Formula	Space group	Case	Theory	Remark	Result
Fr2AsOF5	I4mm, #107	-	DFT-HSE06	-	lattice constant a 6.450 Å; lattice constant c 9.810 Å; density 5.142 g/cm³; mean distance to the nearest neighbour 2.100 Å; shortest distance from O to its first shell of neighbours 1.655 Å; longest distance from O to its first shell of neighbours 1.655 Å
Pb2AgCu3S4Se2	P1, #1	at the lattice parameters of Cu3AgSn2S4Se2	PBEsol+DMFT	-	largest lasting moment of a d shell in the paramagnet 0.024 μB; largest instantaneous moment of a d shell 0.430 μB; mass enhancement of the quasiparticles 1.009
TaV2TiSi4	Pmm2, #25	-	DFT-r2SCAN	-	volume 14.2 Å³ per atom
GaNiMo4S8	F-43m, #216	-	DFT-PBEsol	-	formation energy -0.83 eV per atom
Bi2Cd2RbCs	P4mm, #99	at the lattice parameters of CsRbMg2Bi2	DFT-HSE06	-	density of states within about 0.2 eV of the Fermi level 0.053 states/eV per atom
Pb3Cd3LaCe	P-4m2, #115	biaxial ε_∥ = -2.4%, (100) plane	SevenNet-0 (machine-learned potential)	-	volume 27.7 Å³ per atom
Sn4AgAuPd2	P-3m1, #164	uniaxially strained by +0.5% along [0001]	DFT-r2SCAN	-	mean transverse strain -0.169 %
HgCdBeSe3	Cm, #8	-	DFT-HSE06	-	calculated band gap 1.51 eV
AlGaPd2Cd4	P-6m2, #187	(0001) in-plane biaxial strain of +2.4%, no out-of-plane cell relaxation	DFT-PBEsol	-	density of states within about 0.2 eV of the Fermi level 0.246 states/eV per atom; mean in-plane stress, positive in tension 5.535 GPa
ErFeC2	Amm2	-	DFT-PBEsol	-	volume 11.6 Å³ per atom
Fe3DyB2	P6/mmm, #191	shear strain of +6.75% between the [11-20] and [0001] directions	DFT-r2SCAN	-	density of states within about 0.2 eV of the Fermi level 0.863 states/eV per atom; spin polarisation near the Fermi level -70.70 %; largest spin moment on one atom 4.629 μB
ScInAl2N4	Cmmm	-	DFT-HSE06	-	volume 10.3 Å³ per atom
Ti2N2Se	P6_3/mmc, #194	-	SCAN	-	volume 12.8 Å³ per atom
PbZr5C3Ge3	P3m1	-	DFT-r2SCAN	-	volume 20.8 Å³ per atom
C15 Ni2Np	-	-	rVV10	-	formation energy -0.27 eV per atom
quartz (SiO2)	P3_221, #154	-	DFT-r2SCAN	doubtful	energy relative to the Fd-3m structure -19.87 meV/atom
MoWO6	Cmmm, #65	-	TPSS	doubtful: the gap is so narrow that the bands may be inverted	electron effective mass 0.22 electron masses
Sr2ZnAsPO8	R3m	-	DFT-r2SCAN	-	electron effective mass 0.43 electron masses
In3Al2P2Sb3	R3m	-	DFT-HSE06	-	calculated smallest direct gap 0.321 eV
CoPt2Pd5	I4/mmm	-	DFT-PBEsol	doubtful	density of states within about 0.2 eV of the Fermi level 1.535 states/eV per atom; spin polarisation near the Fermi level -35.35 %
Al4AgIrSc2	Amm2, #38	(010) in-plane biaxial strain of -1.5%, no out-of-plane cell relaxation	TM	-	density of states within about 0.2 eV of the Fermi level 0.444 states/eV per atom
In2Ga3Al3As8	P3m1	-0.8% biaxial strain in the (10-10) plane	DFT-HSE06	-	calculated smallest direct gap 1.179 eV
Al6GaNAs6	Cm, #8	-	DFT-PBEsol	doubtful: the gap is so narrow that the bands may be inverted	electron effective mass 0.10 electron masses
Y6Rh2Al5ZnGe4	Amm2	-	DFT-PBEsol	-	density of states within about 0.4 eV of the Fermi level 0.307 states/eV per atom